DFT results

compound; system; method; remark; log10 k_des(200 °C) in s⁻¹; log10 k_des(300 °C) in s⁻¹; log10 k_des(400 °C) in s⁻¹
AlCl on Al/Cu-terminated η2-CuAl(001) (axis setting b < c < a); -; detailed balance with unit sticking on rev-vdW-DF2; this method missed its lab check on binding energies; -3.4; 0.0; 2.3
AlH2(Me-amd) adsorbed on Al/Cu-terminated θ-CuAl2(101); Me-amd: N,N'-dimethylacetamidinate; detailed balance with unit sticking on optB88-vdW//rev-vdW-DF2; the same calculation in rev-vdW-DF2 missed its lab check on binding energies; 3.3; 6.2; 8.1
AlH2Cp adsorbed on Al-terminated NiAl(100); -; detailed balance with unit sticking on RPBE//rev-vdW-DF2; "the same calculation in rev-vdW-DF2 missed its lab check on binding energies; an adsorbate's ring lies on the surface, and has nearly left its metal"; -2.2; 1.7; 4.4
CHCCCH adsorbed on the Ir(100) surface; -; detailed balance with unit sticking on rev-vdW-DF2; this method missed its lab check on binding energies; -36.4; -26.8; -20.1
SiBr3N(CH3)2–MoSi2(110) adsorption system (tetragonal substrate, molybdenum/silicon surface termination); -; detailed balance with unit sticking on optB88-vdW//rev-vdW-DF2; "the same calculation in rev-vdW-DF2 missed its lab check on binding energies; an adsorbate has partly split"; -6.7; -2.5; 0.4
Al(N(CH3)2)3 on Al-terminated Ni2Al3(10-11); -; detailed balance with unit sticking on optB88-vdW//rev-vdW-DF2; the same calculation in rev-vdW-DF2 missed its lab check on binding energies; -14.9; -9.0; -4.9
SiHF3 adsorbed on the Rh(100) surface; -; detailed balance with unit sticking on r²SCAN+rVV10//rev-vdW-DF2; "the same calculation in rev-vdW-DF2 missed its lab check on binding energies; some starts fell apart, so it may be short-lived"; 12.0; 12.4; 12.7
Al(C2H5)2F adsorbed on Al-terminated D023-ZrAl3(110); -; detailed balance with unit sticking on RPBE//rev-vdW-DF2; "the same calculation in rev-vdW-DF2 missed its lab check on binding energies; some starts fell apart, so it may be short-lived"; 11.5; 12.7; 13.5